Simulation summary

According to r²SCAN+rVV10 shifted to the HSE06 gap, FrAu2As [Cmcm] has a static refractive index n(0) of 2.80, an ε_inf of 7.86, an index of refraction at 589 nm of 3.22, a birefringence in the long-wavelength limit of 0.765, a birefringence at a wavelength of 589 nm of 1.301 and a threshold energy for direct absorption of 1 per micrometer of 1.58 eV.
At the r²SCAN shifted to the HSE06 gap level, Ba2SmNbO6 (barium samarium niobate) [Fm-3m, no. 225] (remark: 4f levels left out) shows a static refractive index n(0) of 2.05, an ε_inf of 4.22, an index of refraction at 589 nm of 2.10, an Abbe number (νd) of 30, a threshold energy for direct absorption of 1 per micrometer of 4.66 eV and a calculated absorption onset energy minus bandgap of 0.20 eV.
According to r²SCAN shifted to the HSE06 gap, BaCaN3Ta [Cmcm, no. 63] has a static refractive index n(0) of 2.49, an ε_inf of 6.22, an index of refraction at 589 nm of 2.66, a birefringence in the long-wavelength limit of 0.116, a birefringence at a wavelength of 589 nm of 0.144 and an Abbe number (νd) of 11.
According to r²SCAN+rVV10 shifted to the HSE06 gap, C18H28Cl2F10P2Pd [P-1, no. 2] has a static refractive index n(0) of 1.65, an ε_inf of 2.74, an index of refraction at 589 nm of 1.68, a birefringence in the long-wavelength limit of 0.079, a birefringence at a wavelength of 589 nm of 0.091 and an Abbe number (νd) of 31.
At the r²SCAN shifted to the HSE06 gap level, ordered PbZr0.8Ti0.2O3 [Cm, no. 8] shows a static refractive index n(0) of 2.30, an ε_inf of 5.29, an index of refraction at 589 nm of 2.38, a birefringence in the long-wavelength limit of 0.054, a birefringence at a wavelength of 589 nm of 0.065 and an Abbe number (νd) of 23.
According to r²SCAN+U+rVV10 shifted to the HSE06 gap, AgCl6NiRb [P312, no. 149] has a static refractive index n(0) of 2.13, an ε_inf of 4.54, an index of refraction at 589 nm of 2.33, a birefringence in the long-wavelength limit of 0.219, a birefringence at a wavelength of 589 nm of 1.168 and a threshold energy for direct absorption of 1 per micrometer of 1.63 eV.
At the r²SCAN shifted to the HSE06 gap level, PRhS [Pca21, no. 29] shows a static refractive index n(0) of 3.71, an ε_inf of 13.8, an index of refraction at 589 nm of 4.34, a birefringence in the long-wavelength limit of 0.017, a birefringence at a wavelength of 589 nm of 0.068 and a threshold energy for direct absorption of 1 per micrometer of 2.52 eV.
At the r²SCAN+U shifted to the HSE06 gap level, Ca3FeAlHf2SiO12 [I-42d] shows a static refractive index n(0) of 1.85, an ε_inf of 3.43, an index of refraction at 589 nm of 1.88, a birefringence in the long-wavelength limit of 0.001, a birefringence at a wavelength of 589 nm of 0.000 and an Abbe number (νd) of 41.